tetragonal Ge3 W5 (space group No. 140), -1% biaxial strain parallel to (001) by MACE-MPA-0 (machine-learned potential) -> strain energy 4.710 meV/atom, mean biaxial stress (tension positive) -5.202 GPa
rhombohedral lanthanum orthoferrite (space group No. 167), spin-parallel state by r2SCAN -> net magnetization 0.99 μB per atom; vs experiment: LaFeO3 (orthorhombic perovskite, Pnma): saturation moment per atom = 0.0088 μB (single crystal, in a saturating field, weak ferromagnetic moment of canted antiferromagnet)
triclinic C18H4F4N4O4 (space group No. 2) by MS1 (remark: doubtful) -> conduction-band effective mass 4.41 m₀
trigonal O6 Te1 W1 (space group No. 147) by HSEsol -> median energy of optical transitions 6.275 eV
V2Nb2S5Se3 (space group Pm) by HSE06+D3(BJ) -> maximum site-projected spin moment 1.678 Bohr magnetons
monoclinic Ba3 Sn4 Zn2 (space group No. 12) by r2SCAN -> cell parameter a 13.12 angstrom, b-axis lattice constant 4.721 angstrom, length of lattice vector c 9.605 angstrom, ρ_calc 5.712 g cm⁻³, mean nearest-neighbour distance 2.964 angstrom, lattice angle β of the conventional cell 95.92 deg
tetragonal Ag1 Au1 Pt6 (space group No. 123), -3% biaxial strain parallel to (001) by r2SCAN -> ε_zz (z normal to the (001) plane) 4.312 %
MnGeI4 (space group C2/m) by LDA -> K_0 21 GPa